formula	system	theory	remark	result
Ru(0001)-(1×1)-H with H in all fcc hollows	N atom (bonded to 2 C and Hf; N-C 1.45 Å, N-Hf 2.14 Å) of intact adsorbed Hf(NMe2)4, surface coverage 0.99 nm⁻²	r²SCAN ΔSCF on r²SCAN+rVV10 geometries	its lab check passed, but had no case like this; partly dissociated, with a bond stretched by over 18%; a bond of the surface opens	core-level N 1s binding energy (from the Fermi level, calibrated to one measured line) 397.19 eV
amorphous In-Ga-Zn-O (In:Ga:Zn = 1:4:1)	Ga atom (bonded to 4 O; 2.57 Å from the defect) at interstitial H (charge +1; as a hydroxyl; nearest metals In at 2.4 Å, Ga at 2.5 Å, Ga at 2.6 Å, Ga at 2.8 Å and Ga at 3.0 Å)	DFT-r2SCAN	such values missed their lab check; a learned potential made the glass; the sign means little, as η is near 1	quadrupole coupling C_Q of ⁷¹Ga 16.6 MHz; field-gradient asymmetry η 0.95
underdense amorphous InGaZnO4 of density 5.53 g/cm³	Ga atom (bonded to 4 O; 2.84 Å from the defect) at interstitial H (charge +1; as a hydroxyl; nearest metals Ga at 2.4 Å, Ga at 2.5 Å, In at 2.7 Å, Ga at 2.8 Å and In at 3.5 Å)	DFT-r2SCAN	not checked against measurements; a learned potential made the glass; without the cell's charged background, about 0.2 eV higher per unit of positive charge; with the core hole its sign may differ	initial-state Ga 1s binding-energy shift (relative to its element's mean in the defect-free film) 0.30 eV; initial-state Ga 1s binding-energy shift (relative to the same atom without the defect) 0.24 eV
amorphous SiOCN with 11 at.% H (Si40O40N18C10H14 model)	one Ar atom, migration bottleneck in a single cell, within a ring of 8 Si, 1 C, 2 N and 5 O, nearest atom of the unperturbed glass 2.12 Å from the center, Ar–H the shortest contact at 2.34 Å	r²SCAN+rVV10	the glass is a bond-switching model	length of the hop over the barrier 4.9 Å; largest net move of an atom of the glass in the hop over the barrier 0.1 Å; barrier of that single hop from its shallower side (at coarser settings) 0.65 eV; barrier of that single hop from its deeper side (at coarser settings) 0.67 eV